Simulation summary

Crystal & System & Functional & Remark & Passivation reaction energy (negative if exothermic) exchanging atoms with N2 molecules and graphite (Fermi level at mid-gap of 4H-SiC) [eV] \\
\hline
N substituting for the C atom at a dangling-bond site (three Si back bonds) near the interface between SiO$_2$ and the polar faces of 4H-SiC & 0.9 Å into the 4H-SiC from interface 2, the C face, (000-1), of 4H-SiC against SiO2 & HISS & one site in one model; not checked against measurements & -3.24 \\